Computed values

Compound  Case  Method  Remark  Forward barrier [eV]  Reaction energy (final less initial state) [eV]
near-interface Si dangling bond with three O back-bonds at SiO₂/Si(110)  4.3 Å into the amorphous SiO2 from interface 2, total charge 0, reaction: Si-H + H2O → Si-OH + H2  HSE06  one path at one site in one model; may include a change elsewhere in the stack; the reactants have a lower arrangement; not checked against measurements  0.90  -1.21